Calculated properties

r2SCAN gives LaNi2In5 (Immm) a hyperbolic window width of 0.00 eV and an average interband dielectric loss factor ε″ over the 800–2500 nm band of 33.